DFT results

At the r2SCAN+rVV10 level, a (110) superlattice of perovskite SrTiO3 and BaTiO3 (1 and 1 cation planes in turn, stress-free, space group Pm) (remark: not checked against measurements) shows an effective coordination number of Ba of 11.9, a largest displacement of Ba from its ideal site of 0.07 Å, a mean bond length of Ti of 1.956 Å, a shortest bond of Ti of 1.881 Å, an effective coordination number of Ti of 5.6 and a largest displacement of Ti from its ideal site of 0.14 Å.

At the r2SCAN+rVV10 level, Ba-doped tetragonal (P42/nmc) HfO2 with Ba on 3.12% of cation sites and compensating vacancies on 1.56% of O sites (εxx = εyy = +1% referred to the polar phase's (001) plane, this phase's own lowest-energy orientation, one SQS realization, Hf31BaO63) (remark: the tetragonal cell is distorted, and is tetragonal only on average) shows an effective coordination number of Ba of 8.1, a mean bond length of Ba of 2.647 Å, an effective coordination number of Hf of 6.4, a mean bond length of Hf of 2.134 Å, an effective coordination number of O of 3.2 and a mean bond length of O of 2.138 Å.